Calculated properties

## a-InGaZnO4 (low density, 5.53 g/cc), O atom (bonded to 1 In, 2 Ga and 1 Zn at 1.85 to 2.28 Å), undefected host, quenched structure no. 3
LAK on r2SCAN geometries results
remark: such values missed their lab check; a learned potential made the glass
quadrupole coupling C_Q of ¹⁷O: -2.04 MHz